Simulation summary

## Pb3Cd2S5 [I4/mmm], +0.75% biaxial strain in the (100) plane
PET-OMat-S (machine-learned potential) results
E_strain: 0.827 meV per atom
mean in-plane stress (negative in compression): 0.719 GPa